Simulation summary

Within DFT (r2SCAN), KThAsSe (R3m) is found to have a calculated band gap of 2.04 eV.

BiAsO4 (P21/c) was studied in DFT (r2SCAN), where its density equals 7.14 g/cm³, its energy above competing phases equals -135 meV/atom and its cohesive energy equals 4.18 eV/atom. In experiments on BiAsO4 (P21/c), the density is 7.14 g/cm³ (monoclinic, 298 K).

Within DFT (r2SCAN), orthorhombic Cu₂₄Ge₇Sb (Imm2) is found to have a volume of 12.6 Å³/atom.

Within DFT (r2SCAN), tetragonal LiCr₄N₅ (I4/m) is found to have a net moment of 0.00 μB/atom.

Within hybrid DFT (HSE06), triclinic Ca₆La₁₄BeSn₇O₄₂ (P1) is found to have a net moment of 0.00 μB/atom.

orthorhombic Ba₇Rh₂Bi (Cmc2₁) was studied in r²SCAN+rVV10, where its density equals 5.57 g/cm³, its energy above competing phases equals 65 meV/atom, its cohesive energy equals 3.37 eV/atom and its states at Fermi level equals 0.71 per eV per atom.

Within DFT (r2SCAN), rhombohedral ScTi₂Mo₂Ru₂ (101̄4) (R3̄m) is found to have a surface energy of 2.54 J/m2.

A (110) slab of cubic copper(I) oxide (Cu₂O) (Pn3̄m) was studied in r²SCAN+U+rVV10, where its surface energy equals 1.13 J/m2.

Within DFT (r2SCAN), L12 lanthanum tristannide (Pm3̄m) is found to have a net moment of 0.00 μB/atom.

tetragonal Ba₆In₂O₈(O₂) (I4/m) (start: r²SCAN) was studied in GW (G0W0 from r²SCAN), where its calculated band gap equals 4.64 eV.

Within HSE06 with spin-orbit coupling where it matters, at 300 K, tetragonal MgBe₃Te₄ (I4̄2m) is found to have a density-of-states mass of the holes in HSE06 of 0.52 mₑ.

Within hybrid DFT (HSE06), monoclinic NaLi₂Sr₂GaAs₂Te₂ (P2₁/c) is found to have a calculated band gap of 1.90 eV.

Within DFT (r2SCAN), monoclinic Pd₁₆B₃ (111̄) (C2/c) is found to have a work function of 4.85 eV.

BaThRe4Si4C2 (P4/mmm) was studied in DFT (r2SCAN), where its density equals 10.67 g/cm³, its cohesive energy equals 6.30 eV/atom and its states at Fermi level equals 0.515 per eV per atom.

Within DFT (r2SCAN), orthorhombic TaW (110) (Cmmm) is found to have a work function of 4.44 eV.

Within DFT (r2SCAN), rhombohedral BaHf₂ZrN₄ (R3̄m) is found to have a density of 9.77 g/cm³, a cohesive energy of 6.65 eV/atom and a states at Fermi level of 0.258 per eV per atom.

monoclinic Ni₃Al₄O₉ (C2/m) was studied in hybrid DFT (HSE06), where its calculated band gap equals 4.76 eV.

Within G0W0 from r²SCAN, cubic Tl₂Pt₂O₇ (Fd3̄m) (start: r²SCAN, carriers: both) is found to have an electron mass by G0W0, in the lightest direction of 0.48 mₑ, an electron mass by G0W0, in the heaviest direction of 0.48 mₑ, an assured density-of-states mass of the electrons by G0W0 of 0.46 mₑ, a complexity factor of the electrons by G0W0 of 0.9, an assured complexity factor of the electrons by G0W0 of 0.9 and a hole mass by G0W0, in the lightest direction of 1.45 mₑ.

α′-tetraphosphorus triselenide (011) was studied in r²SCAN+rVV10, where its surface energy equals 0.18 J/m2.

Fr2Pd3Se4 (Fmmm) was studied in DFT (r2SCAN), where its density equals 6.53 g/cm³ and its energy above competing phases equals -89 meV/atom.

Within r²SCAN+rVV10, a (101) slab of monoclinic protactinium oxytribromide (PaOBr₃) (C2/m) is found to have a surface energy of 0.12 J/m2.

Within DFT (r2SCAN), the (116) surface of MgBeSn2P4 (I-4) (remark: may be polar) is found to have a surface energy of 0.93 J/m2.

tetragonal Lu₃NiRh₂ (P4/mmm) was studied in DFT (r2SCAN), where its energy of formation equals -0.81 eV/atom.

monoclinic CaY₂HfTe₆ (C2/m) was studied in r²SCAN+rVV10, where its energy of formation equals -1.47 eV/atom.